r2SCAN predicts that Sr$_{2}$Pd$_{2}$In (space group Immm) has an unscreened Drude plasma energy of 4.11 eV, a lowest bare plasma energy over all polarisations of 2.63 eV, a lowest-energy plasmon of 6.80 eV, a quasi-static Q$_{LSPR}$ (−ε$_{1}$/ε$_{2}$) at 633 nm of 0.60, a fraction of incident sunlight absorbed by an opaque specimen of 39 % and a visible light transmittance of a 10 nm film of 45 %.